formula, case, functional, remark, ¹¹⁵In quadrupolar coupling constant C_Q [MHz]
amorphous InGaZnO4, "In atom (bonded to 6 O at 2.17 to 2.36 Å), defect-free, quenched sample 1", LAK on r2SCAN geometries, "such values missed their lab check, which had only other elements; a learned potential made the glass; the sign means little, as η is near 1", 101